[r2SCAN+rVV10 shifted to the HSE06 gap] C16H14Cl2O3 in P21: onset of direct absorption at 1 per μm = 3.33 eV, calculated onset above band gap = 0.00 eV, onset of direct absorption at 10 per μm = 3.38 eV, direct absorption at 589 nm = 0.00 per μm, efficiency of an ideal solar cell 0.5 μm thick by direct absorption = 2.1 %
[r2SCAN shifted to the HSE06 gap] cesium niobate (CsNbO₃) in P2₁/c: onset of direct absorption at 1 per μm = 5.11 eV, calculated onset above band gap = 0.05 eV, onset of direct absorption at 10 per μm = 5.46 eV, direct absorption at 589 nm = 0.00 per μm, efficiency of an ideal solar cell 0.5 μm thick by direct absorption = 0.0 %
[r2SCAN+U shifted to the HSE06 gap] WSnMnO₆ in P3̄1c: onset of direct absorption at 1 per μm = 3.01 eV, calculated onset above band gap = 0.15 eV, onset of direct absorption at 10 per μm = 3.32 eV, direct absorption at 589 nm = 0.00 per μm, efficiency of an ideal solar cell 0.5 μm thick by direct absorption = 4.2 %
[r2SCAN+U shifted to the HSE06 gap] FeGd₂SbO₇ in Imma: onset of direct absorption at 1 per μm = 3.63 eV, calculated onset above band gap = 0.23 eV, onset of direct absorption at 10 per μm = 4.43 eV, direct absorption at 589 nm = 0.00 per μm, efficiency of an ideal solar cell 0.5 μm thick by direct absorption = 0.7 %
[r2SCAN+rVV10 shifted to the HSE06 gap] C18H8F2S2 in P21/c: onset of direct absorption at 1 per μm = 3.17 eV, calculated onset above band gap = 0.01 eV, onset of direct absorption at 10 per μm = 3.31 eV, direct absorption at 589 nm = 0.00 per μm, efficiency of an ideal solar cell 0.5 μm thick by direct absorption = 2.9 %
[r2SCAN+rVV10 shifted to the HSE06 gap] C₁₆H₁₀N₂O₃ in P1̄: onset of direct absorption at 1 per μm = 4.01 eV, calculated onset above band gap = 0.00 eV, onset of direct absorption at 10 per μm = 4.13 eV, direct absorption at 589 nm = 0.00 per μm, efficiency of an ideal solar cell 0.5 μm thick by direct absorption = 0.0 %
[r2SCAN+rVV10 shifted to the HSE06 gap] C₁₀H₁₆O₄ in P1̄: onset of direct absorption at 1 per μm = 7.47 eV, calculated onset above band gap = 0.38 eV, onset of direct absorption at 10 per μm = 8.18 eV, direct absorption at 589 nm = 0.00 per μm, efficiency of an ideal solar cell 0.5 μm thick by direct absorption = 0.0 %
[r2SCAN shifted to the HSE06 gap] EuSrSi₂N₄ in I4̄: onset of direct absorption at 1 per μm = 3.18 eV, calculated onset above band gap = 0.04 eV, onset of direct absorption at 10 per μm = 3.33 eV, direct absorption at 589 nm = 0.00 per μm, efficiency of an ideal solar cell 0.5 μm thick by direct absorption = 2.9 %
[r2SCAN+rVV10 shifted to the HSE06 gap] C₁₁H₁₂F₂N₄O₃ in P2₁: onset of direct absorption at 1 per μm = 4.40 eV, calculated onset above band gap = 0.08 eV, onset of direct absorption at 10 per μm = 4.52 eV, direct absorption at 589 nm = 0.00 per μm, efficiency of an ideal solar cell 0.5 μm thick by direct absorption = 0.0 %
[r2SCAN+rVV10 shifted to the HSE06 gap] C15H11Cl2NO2 in P-1: onset of direct absorption at 1 per μm = 3.40 eV, calculated onset above band gap = 0.22 eV, onset of direct absorption at 10 per μm = 3.48 eV, direct absorption at 589 nm = 0.00 per μm, efficiency of an ideal solar cell 0.5 μm thick by direct absorption = 1.5 %
[r2SCAN+rVV10 shifted to the HSE06 gap] C₂₆H₂₂N₄O₁₀Zn₂ in P1̄: onset of direct absorption at 1 per μm = 3.82 eV, calculated onset above band gap = 0.02 eV, onset of direct absorption at 10 per μm = 3.92 eV, direct absorption at 589 nm = 0.00 per μm, efficiency of an ideal solar cell 0.5 μm thick by direct absorption = 0.2 %
[r2SCAN+U shifted to the HSE06 gap] NaNiRhCl6 in P-31c: onset of direct absorption at 1 per μm = 3.55 eV, calculated onset above band gap = 0.07 eV, onset of direct absorption at 10 per μm = 3.67 eV, direct absorption at 589 nm = 0.00 per μm, efficiency of an ideal solar cell 0.5 μm thick by direct absorption = 1.1 %
[r2SCAN shifted to the HSE06 gap] Sn₂Sr₃O₇ in Cmcm: onset of direct absorption at 1 per μm = 4.45 eV, calculated onset above band gap = 0.35 eV, onset of direct absorption at 10 per μm = 5.08 eV, direct absorption at 589 nm = 0.00 per μm, efficiency of an ideal solar cell 0.5 μm thick by direct absorption = 0.0 %
[r2SCAN+rVV10 shifted to the HSE06 gap] SbAsF₈ in P2₁/m: onset of direct absorption at 1 per μm = 5.65 eV, calculated onset above band gap = 0.20 eV, onset of direct absorption at 10 per μm = 5.84 eV, direct absorption at 589 nm = 0.00 per μm, efficiency of an ideal solar cell 0.5 μm thick by direct absorption = 0.0 %
[r2SCAN+rVV10 shifted to the HSE06 gap] Mg5TeSe4 in I-4m2: onset of direct absorption at 1 per μm = 3.42 eV, calculated onset above band gap = 0.61 eV, onset of direct absorption at 10 per μm = 4.51 eV, direct absorption at 589 nm = 0.00 per μm, efficiency of an ideal solar cell 0.5 μm thick by direct absorption = 2.5 %
[r2SCAN shifted to the HSE06 gap with spin–orbit coupling] Sr3PbF8 in I4/mmm: onset of direct absorption at 1 per μm = 6.37 eV, calculated onset above band gap = 0.18 eV, onset of direct absorption at 10 per μm = 6.37 eV, direct absorption at 589 nm = 0.00 per μm, efficiency of an ideal solar cell 0.5 μm thick by direct absorption = 0.0 %